First-principles data

amorphous 2:1:2 indium-gallium-zinc oxide, O atom (bonded to 3 In and 1 Ga; 3.19 Å from the defect) at an O vacancy (charge +2; the missing O was bonded to 3 In and 1 Zn; nearest metals In at 2.1 Å, Zn at 2.1 Å, In at 2.3 Å, In at 2.7 Å and In at 3.3 Å)
functional: r2SCAN
remark: such values missed their lab check; a learned potential made the glass
nuclear quadrupole coupling constant C_Q of ¹⁷O: -4.29 MHz
η (EFG): 0.23

amorphous 2:1:1 indium-gallium-zinc oxide, O atom (bonded to 2 In and 1 Ga; 3.74 Å from the defect) at interstitial H (charge -1; as H on metal; nearest metals In at 1.8 Å, In at 1.9 Å, Ga at 2.8 Å, In at 3.4 Å and Ga at 3.5 Å)
functional: r2SCAN
remark: such values missed their lab check; a learned potential made the glass; usually not the lowest form at this charge
nuclear quadrupole coupling constant C_Q of ¹⁷O: 4.42 MHz
η (EFG): 0.24